hybrid DFT (HSE06) gives the (112̄0) face of Y₄PdCu₂Zn intermetallic in R3̄m, #166 (4.9 Å film) a calculated band gap of 0.0 eV. hybrid DFT (HSE06) gives the (10-10) surface of C14 Mg2Lu in P63/mmc (15.4 Å film) a calculated band gap of 0.0 eV. hybrid DFT (HSE06) predicts that the (101̄0) face of LuCuIn intermetallic in P6̄2m, #189 (12.6 Å film) has a calculated band gap of 0.0 eV. hybrid DFT (HSE06) gives BaAuGa intermetallic in P2₁3, #198 a calculated band gap of 0.0 eV. When bulk Sb2Se3 (phase not stated) is measured, the band gap is 1.2 eV (direct, approximate). vdW-DF-C09 gives a free-standing 2D crystal of Sb₂Se₃ in P2₁/c, #14 (2 layers) a calculated band gap of 1.0 eV. hybrid DFT (HSE06) gives PbS₂SeSn₂ in Cmc2₁, #36 a calculated band gap of 1.2 eV. HSE06@PBE predicts that the (100) face of GeO₈Sn₂Zn₂ in C2/m, #12 (5.2 Å film) has a calculated band gap of 3.9 eV. PBEsol+DMFT predicts that WMo2Al in P42/mmc has a calculated band gap of 0.0 eV. HSE03 predicts that the (110) face of Sc₂RuSn intermetallic in P4/mmm, #123 (9.1 Å film) has a calculated band gap of 0.0 eV. DFT (r2SCAN) predicts that Hf2Nb3C2N3 in C2/m has a calculated band gap of 0.0 eV. DFT-PBEsol predicts that the (110) face of TiPdZn₂ intermetallic in F4̄3m, #216 (8.6 Å film) has a calculated band gap of 0.0 eV. hybrid DFT (HSE06) predicts that TaNb3Mo4 in P2/m has a calculated band gap of 0.0 eV.